[r2SCAN+rVV10] NaTl2CdCl5 (Cmc21): mean Bader basin volume (Na) = 9.5 Å³, mean Bader basin volume (Tl) = 30.6 Å³, mean Bader basin volume (Cd) = 16.3 Å³, mean Bader basin volume (Cl) = 31.1 Å³
[r2SCAN] SrTl3 (Pm-3m): absorption of a small sphere in water (400 to 700 nm) = 20 μm²/μm³, absorption of a small sphere in water (700 to 1350 nm) = 1.8 μm²/μm³
[HSE06] C19H16ClRh (C2): computed band gap = 3.06 eV
[r2SCAN+rVV10] Ba2Sb2Se5 (P21): hole mass (along b) = 1.5 m_e, hole mass (at 13° from the normal to the bc plane) = 1.5 m_e, hole mass (at 13° from c) = 2.4 m_e